{"compound": "Li₂NiF₆", "space_group": "P312, no. 149", "method": "r2SCAN+U", "calculated minimum direct energy gap [eV]": 2.59}